At the r²SCAN level, a Ga atom (bonded to 4 O at 1.79 to 1.88 Å) (the higher in coupling of 2 such) in amorphous Ga-Zn mixed oxide with a molar Ga-to-Zn ratio of 5:1 (defect-free, melt-quenched sample 8) (remark: such values missed their lab check; a learned potential made the glass) shows a ⁷¹Ga C_Q of -18.4 MHz and a quadrupolar asymmetry parameter ηQ of 0.89.
At the r²SCAN level, a Ga atom (bonded to 4 O at 1.83 to 1.91 Å) in amorphous Ga-Zn oxide (Ga:Zn = 1:5) (defect-free, quenched sample 4) (remark: such values missed their lab check; a learned potential made the glass) shows a ⁷¹Ga C_Q of 16.5 MHz and a quadrupolar asymmetry parameter ηQ of 0.30.
At the r²SCAN level, a Ga atom (bonded to 4 O; 3.06 Å from the defect) at interstitial H (charge -1; as a hydroxyl; nearest metals Ga at 2.6 Å, In at 2.7 Å, In at 2.9 Å, In at 2.9 Å and Ga at 2.9 Å) in amorphous In-Ga mixed oxide with a molar In-to-Ga ratio of 1:1 (remark: such values missed their lab check; a learned potential made the glass; metals trap two of the electrons, and in HSE06 such forms are almost never as stable as charge +1) shows a ⁷¹Ga C_Q of -31.2 MHz and a quadrupolar asymmetry parameter ηQ of 0.05.
According to LAK on r²SCAN geometries, a Ga atom (bonded to 5 O; 3.78 Å from the defect) at an O vacancy (charge 0; the missing O was bonded to 3 Ga and 1 Zn; nearest metals Ga at 1.4 Å, Ga at 1.8 Å, Ga at 2.4 Å, Zn at 2.5 Å and Ga at 3.7 Å) in amorphous In-Ga-Zn-O (In:Ga:Zn = 1:4:1) (remark: such values missed their lab check; a learned potential made the glass) has a ⁷¹Ga C_Q of 11.1 MHz.
According to LAK on r²SCAN geometries, a Ga atom (bonded to 4 O; 3.18 Å from the defect) at an O vacancy holding one H (charge -1; as H on metal; the missing O was bonded to 2 Ga and 1 Zn; nearest metals Ga at 1.4 Å, Ga at 2.0 Å, Zn at 2.0 Å, Ga at 3.3 Å and Ga at 3.5 Å) in amorphous Ga-Zn mixed oxide with a molar Ga-to-Zn ratio of 1:1 (remark: such values missed their lab check; a learned potential made the glass; metals trap two of the electrons; includes a lasting rearrangement of the glass) has a ⁷¹Ga C_Q of 15.4 MHz.
At the LAK on r²SCAN geometries level, a Ga atom (bonded to 5 O; 3.71 Å from the defect) at an O vacancy holding one H (charge +1; as H on metal; the missing O was bonded to 1 In and 2 Zn; nearest metals Zn at 1.9 Å, In at 1.9 Å, Zn at 1.9 Å, Ga at 3.5 Å and Ga at 3.7 Å) in amorphous In-Ga-Zn-O (In:Ga:Zn = 1:2:1) (remark: such values missed their lab check; a learned potential made the glass; includes a lasting rearrangement of the glass) shows a ⁷¹Ga C_Q of 16.4 MHz.
At the HSE06 on r²SCAN geometries level, a Ga atom (bonded to 5 O at 1.84 to 2.24 Å) in amorphous Ga-Zn mixed oxide with a molar Ga-to-Zn ratio of 2:1 (defect-free, melt-quenched sample 5) (remark: such values missed their lab check; a learned potential made the glass) shows a ⁷¹Ga C_Q of 19.3 MHz.
At the HSE06 on r²SCAN geometries level, a Ga atom (neighbours O at 1.84, 1.84 and 1.88 Å; H at 1.65 Å; nearest metal In at 3.18 Å; 1.65 Å from the defect) at an O vacancy holding two H (charge 0; as two H on metals; the missing O was bonded to 2 In, 1 Ga and 1 Zn; nearest metals Zn at 1.7 Å, Ga at 2.0 Å, In at 2.8 Å, In at 2.8 Å and In at 3.2 Å) in amorphous In-Ga-Zn-O (In:Ga:Zn = 3:2:1) (remark: such values missed their lab check; a learned potential made the glass; includes a lasting rearrangement of the glass; the sign means little, as η is near 1) shows a ⁷¹Ga C_Q of -11.4 MHz and a quadrupolar asymmetry parameter ηQ of 0.93.
According to HSE06 on r²SCAN geometries, a Ga atom (bonded to 4 O; 3.47 Å from the defect) at interstitial H (charge -1; as a hydroxyl; nearest metals In at 2.5 Å, Ga at 2.6 Å, Ga at 2.6 Å, In at 3.0 Å and Ga at 3.2 Å) in amorphous In-Ga mixed oxide with a molar In-to-Ga ratio of 1:5 (remark: such values missed their lab check; a learned potential made the glass; metals trap two of the electrons, and in HSE06 such forms are almost never as stable as charge +1; the sign means little, as η is near 1) has a ⁷¹Ga C_Q of -15.1 MHz.
At the HSE06 on r²SCAN geometries level, a Ga atom (with a share of the trapped electrons; neighbours O at 1.87, 1.92 and 1.95 Å; nearest metal Ga at 2.49 Å; 3.81 Å from the defect) at interstitial H (charge -1; as a hydroxyl; nearest metals Ga at 2.4 Å, In at 2.6 Å, Ga at 2.7 Å, Ga at 2.8 Å and Ga at 3.1 Å) in amorphous In-Ga mixed oxide with a molar In-to-Ga ratio of 1:2 (remark: such values missed their lab check; a learned potential made the glass; metals trap two of the electrons, and in HSE06 such forms are almost never as stable as charge +1; includes a lasting rearrangement of the glass) shows a ⁷¹Ga C_Q of -32.2 MHz and a quadrupolar asymmetry parameter ηQ of 0.41.
At the LAK on r²SCAN geometries level, a Ga atom (bonded to 5 O; 3.77 Å from the defect) at an O vacancy with one H 2.8 Å away (charge -1; as H on metal; the missing O was bonded to 3 In; the metals nearest to the vacant site are In at 1.6 Å, In at 1.8 Å, In at 2.3 Å, In at 3.2 Å and Ga at 3.6 Å) in amorphous In-Ga-Zn-O (In:Ga:Zn = 3:1:1) (remark: such values missed their lab check; a learned potential made the glass; it may ionize in a larger cell; metals trap two of the electrons, and in HSE06 such forms are almost never as stable as charge +1) shows a ⁷¹Ga C_Q of -25.2 MHz.
According to HSE06 on r²SCAN geometries, a Ga atom (bonded to 4 O at 1.81 to 1.91 Å) in amorphous In-Ga-Zn-O (In:Ga:Zn = 2:3:1) (defect-free, melt-quenched sample 3) (remark: such values missed their lab check; a learned potential made the glass) has a ⁷¹Ga C_Q of 9.3 MHz.
At the r²SCAN level, a Ga atom (bonded to 4 O; 3.88 Å from the defect) at an O vacancy (charge 0; the missing O was bonded to 1 In and 2 Ga; nearest metals Ga at 1.8 Å, In at 1.8 Å, Ga at 2.8 Å, Ga at 3.3 Å and Zn at 3.3 Å) in amorphous In-Ga-Zn-O (In:Ga:Zn = 1:3:2) (remark: such values missed their lab check; a learned potential made the glass) shows a ⁷¹Ga C_Q of 19.9 MHz and a quadrupolar asymmetry parameter ηQ of 0.77.
According to LAK on r²SCAN geometries, a Ga atom (bonded to 4 O and 1 H; to 5 O without the defect; 1.88 Å from the defect) at an O vacancy holding one H (charge +1; as H on metal; the missing O was bonded to 2 Ga and 2 Zn; nearest metals Ga at 1.8 Å, Ga at 1.9 Å, Zn at 2.5 Å, Zn at 2.7 Å and Zn at 3.3 Å) in amorphous In-Ga-Zn oxide (In:Ga:Zn = 1:1:4) (remark: such values missed their lab check; a learned potential made the glass; includes a lasting rearrangement of the glass) has a ⁷¹Ga C_Q of 17.1 MHz.
According to r²SCAN, a Ga atom (bonded to 4 O at 1.84 to 1.89 Å) (the lower in coupling of 2 such) in Ga2O3 (amorphous) (defect-free, melt-quenched sample 7) (remark: such values missed their lab check; a learned potential made the glass) has a ⁷¹Ga C_Q of -5.3 MHz and a quadrupolar asymmetry parameter ηQ of 0.54.
At the r²SCAN level, a Ga atom (bonded to 4 O; 3.70 Å from the defect) at an O vacancy with one H 2.6 Å away (charge -1; as H on metal; the missing O was bonded to 3 In; the metals nearest to the vacant site are In at 1.7 Å, In at 1.8 Å, In at 2.3 Å, In at 3.1 Å and Ga at 3.4 Å) in amorphous In-Ga-Zn-O (In:Ga:Zn = 2:1:1) (remark: such values missed their lab check; a learned potential made the glass; it may ionize in a larger cell; metals trap two of the electrons, and in HSE06 such forms are almost never as stable as charge +1) shows a ⁷¹Ga C_Q of 21.7 MHz and a quadrupolar asymmetry parameter ηQ of 0.56.
At the r²SCAN level, a Ga atom (bonded to 4 O; 3.48 Å from the defect) at an O vacancy with one H 2.8 Å away (charge -1; as H on metal; the missing O was bonded to 3 Ga; the metals nearest to the vacant site are Ga at 1.5 Å, Ga at 1.6 Å, Ga at 2.5 Å, Zn at 3.3 Å and Zn at 3.7 Å) in amorphous Ga-Zn mixed oxide with a molar Ga-to-Zn ratio of 1:2 (remark: such values missed their lab check; a learned potential made the glass; metals trap two of the electrons, and in HSE06 such forms are almost never as stable as charge +1) shows a ⁷¹Ga C_Q of 10.9 MHz and a quadrupolar asymmetry parameter ηQ of 0.67.
At the r²SCAN level, a Ga atom (bonded to 4 O; 3.38 Å from the defect) at an O vacancy (charge 0; the missing O was bonded to 1 In, 1 Ga and 1 Zn; nearest metals Ga at 1.7 Å, Zn at 1.7 Å, In at 2.2 Å, In at 3.0 Å and Zn at 3.3 Å) in amorphous In-Ga-Zn oxide (In:Ga:Zn = 2:1:3) (remark: such values missed their lab check; a learned potential made the glass) shows a ⁷¹Ga C_Q of 18.6 MHz and a quadrupolar asymmetry parameter ηQ of 0.88.
According to LAK on r²SCAN geometries, a Ga atom (bonded to 5 O; 3.47 Å from the defect) at an O vacancy (charge +2; the missing O was bonded to 2 In and 1 Ga; nearest metals Ga at 2.6 Å, In at 2.6 Å, In at 2.8 Å, In at 3.2 Å and In at 3.4 Å) in amorphous In-Ga oxide (In:Ga = 2:1) (remark: such values missed their lab check; a learned potential made the glass; includes a lasting rearrangement of the glass) has a ⁷¹Ga C_Q of -13.7 MHz.
According to HSE06 on r²SCAN geometries, a Ga atom (bonded to 4 O; 3.86 Å from the defect) at an O vacancy holding one H (charge +1; as H on metal; the missing O was bonded to 3 In; nearest metals In at 2.1 Å, In at 2.2 Å, In at 2.9 Å, In at 3.7 Å and In at 3.7 Å) in amorphous In-Ga-Zn oxide (In:Ga:Zn = 4:1:1) (remark: such values missed their lab check; a learned potential made the glass) has a ⁷¹Ga C_Q of 22.5 MHz.
According to LAK on r²SCAN geometries, a Ga atom (bonded to 4 O; 2.87 Å from the defect) at an O vacancy holding one H (charge +1; as H on metal; the missing O was bonded to 1 Ga and 3 Zn; nearest metals Zn at 1.7 Å, Zn at 2.1 Å, Ga at 2.7 Å, Zn at 2.7 Å and Ga at 3.5 Å) in amorphous In-Ga-Zn-O (In:Ga:Zn = 1:3:6) (remark: such values missed their lab check; a learned potential made the glass) has a ⁷¹Ga C_Q of 12.9 MHz.
At the HSE06 on r²SCAN geometries level, a Ga atom (bonded to 4 O; 3.23 Å from the defect) at an O vacancy holding one H (charge -1; as H on metal; the missing O was bonded to 2 In, 1 Ga and 1 Zn; nearest metals In at 1.7 Å, Ga at 2.0 Å, In at 2.4 Å, Zn at 2.7 Å and Zn at 3.4 Å) in a-InGaZnO4 at a low density of 4.75 g/cm³ (remark: such values missed their lab check; a learned potential made the glass; it may ionize in a larger cell; metals trap two of the electrons, and in HSE06 such forms are almost never as stable as charge +1) shows a ⁷¹Ga C_Q of -20.1 MHz.